{"compound": "ReGaSi", "space_group": "P4/nmm", "method": "r2SCAN", "electron effective mass [electron masses]": 0.52}
{"compound": "Ag2TeO5", "space_group": "Cc", "method": "r2SCAN", "electron effective mass [electron masses]": 2.90}
{"compound": "Cd(C4H3N2Cl)2(SCN)2", "space_group": "P-1", "method": "r²SCAN+rVV10", "electron effective mass [electron masses]": 3.30}
{"compound": "sillenite Bi12GeO20", "method": "r2SCAN", "electron effective mass [electron masses]": 0.80}
{"compound": "Rb3Y3NpTe8", "space_group": "R-3m", "method": "r²SCAN+rVV10", "electron effective mass [electron masses]": 3.60}
{"compound": "ZnNiMnO(PO4)2", "space_group": "Pnma", "method": "r²SCAN+U", "electron effective mass [electron masses]": 1.00}
{"compound": "YCo2CmO6", "space_group": "Pmc2_1", "method": "r²SCAN+U", "electron effective mass [electron masses]": 1.20}
{"compound": "BaV3O8", "space_group": "P-1", "method": "r²SCAN+U", "electron effective mass [electron masses]": 4.50}
{"compound": "luzonite Ga0.75Al0.25As", "method": "r2SCAN", "electron effective mass [electron masses]": 0.09}
{"compound": "C18H24CuN2O16S2", "space_group": "P-1", "method": "r²SCAN+rVV10", "electron effective mass [electron masses]": 12.00}
{"compound": "BS2F3", "space_group": "C2/c", "method": "r²SCAN+rVV10", "electron effective mass [electron masses]": 2.30}
{"compound": "Na2NbF7", "space_group": "C2/c", "method": "r2SCAN", "electron effective mass [electron masses]": 46.00}